Simulation summary

Ba₂CuSi₃ [Fmmm, No. 69] / DFT (r2SCAN) (remark: metallic, and in good metals electrons carry most of the heat) / ratio of bulk to shear moduli (K/G) 1.34 / longitudinal acoustic velocity 5.03 km s⁻¹ / sound velocity vT (shear mode) 3.07 km s⁻¹ / mean sound speed 3.39 km s⁻¹ / Debye temperature 344 K / lower limit of lattice thermal conductivity 0.72 W/mK
La₂(HPO₃)₃·2H₂O [P1̄, No. 2] / hybrid DFT (HSE06) / theoretical minimum direct band gap 7.50 eV / theoretical band gap including spin-orbit coupling 7.41 eV